Simulation summary

Crystal & Symmetry & Case & Method & Remark & Formation enthalpy [eV atom⁻¹] & measured \\
\hline
WCrN2 & P3m1 & - & MACE-MPA-0 (machine-learned potential) & doubtful: it relaxed to a cell whose proportions differ from the given one's by over 8% & -0.33 & - \\
cubic PtMoSi & F$\bar{4}$3m & - & PET-OMat-S (machine-learned potential) & - & 0.07 & - \\
alpha-germanium telluride & R3m & - & PET-OMat-S (machine-learned potential) & doubtful: it includes the strain energy of another functional's geometry & -0.10 & formation enthalpy = -33.5 kJ/mol \\
Ba2FeMoSe6 & I4/m & - & AM05 & doubtful: it includes the strain energy of another functional's geometry & -0.93 & - \\
orthorhombic ordered AlP$_{0.25}$As$_{0.75}$ & Pmm2 & - & DFT-PBE & - & -0.52 & - \\
KVOTe & Pmm2 & - & DFT-PBEsol & - & -1.11 & - \\
orthorhombic Zn4CoTb4Ge6 & Cmc21 & - & DFT-PBE & - & -0.46 & - \\
tetragonal Mo$_{4}$W$_{2}$NbHf & P4/mmm & - & DFT-PBEsol & - & -0.10 & - \\
trigonal SnHfSe$_{4}$ & P$\bar{3}$m1 & - & PBE+D3(BJ) & - & -0.84 & - \\
AgMnW2O8 & C2/c & - & PBE+U & - & -1.90 & - \\
Mg3Zn5O8 & Amm2 & - & DFT (LDA) & - & -2.19 & - \\
orthorhombic MoCrO$_{6}$ & Cmmm & - & DFT-PBE & - & -1.54 & - \\
Sn2SrCaNb4O12 & I4/mmm & - & DFT-r2SCAN & doubtful: it includes the strain energy of another functional's geometry & -2.51 & - \\
monoclinic Mg$_{4}$CaBaSb$_{4}$ & P2/m & - & PET-OMat-S (machine-learned potential) & - & -0.72 & - \\
trigonal Al$_{2}$GaAs$_{2}$Sb & P3m1 & - & DFT-PBE & - & -0.31 & - \\
trigonal CuGaS$_{2}$ & P3m1 & - & WC & - & -0.51 & - \\
tetragonal ZnCu$_{2}$Ni & P4/mmm & - & DFT-PBE & - & -0.12 & - \\
trigonal ZrW$_{2}$C$_{3}$ & P$\bar{3}$m1 & - & PET-MAD-S 1.6 (machine-learned potential) & - & -0.24 & - \\
tetragonal GeS$_{2}$ (germanium disulfide) & P4$_{2}$/nmc & - & DFT-r2SCAN & doubtful: it includes the strain energy of another functional's geometry & -0.38 & GeS2 (phase not stated): formation enthalpy = -125.4 kJ/mol (298 K) \\
half-Heusler AlLiGe & - & - & DFT (LDA) & - & -0.34 & - \\
cubic Bi$_{3}$Ba$_{4}$ & I$\bar{4}$3d & - & DFT-PBEsol & - & -0.97 & - \\
orthorhombic HgSrO$_{2}$ & Pnma & - & DFT-r2SCAN & - & -1.70 & - \\
rhombohedral In$_{4}$P$_{2}$NSb & R3m & - & MACE-MPA-0 (machine-learned potential) & - & 0.04 & - \\
trigonal Al$_{2}$Cr$_{3}$Ti$_{3}$C$_{4}$ & P3m1 & - & PET-OMat-S (machine-learned potential) & - & -0.46 & - \\
orthorhombic ordered Ga$_{0.5}$Al$_{0.5}$P & Pmn2$_{1}$ & - & SevenNet-l3i5 (machine-learned potential) & - & -0.54 & - \\
monoclinic Co$_{3}$MnP$_{4}$O$_{16}$ & Pm & - & PBE+U & - & -2.17 & - \\
trigonal SiGe$_{11}$ & P3m1 & - & DFT-PBE & - & 0.03 & - \\
MgTiOs2C4 & P4mm & - & DFT-PBE & - & 0.44 & - \\
Sn2TeSe & P4/mmm & - & PET-MAD-S 1.6 (machine-learned potential) & doubtful: it includes the strain energy of another functional's geometry & -0.32 & - \\
Ge9Si & R3m & - & DFT (LDA) & - & 0.01 & - \\
SnSSe & - & sheet & PET-OMAD-S (machine-learned potential) & - & -0.37 & - \\
monoclinic ordered Ga$_{0.5}$Al$_{0.5}$Sb & P2/m & - & DFT-PBEsol & - & 0.00 & - \\